Ti6NbMoCo4 (space group I4/mmm, no. 139) | MACE-MPA-0 (machine-learned potential) | B_0: 158 GPa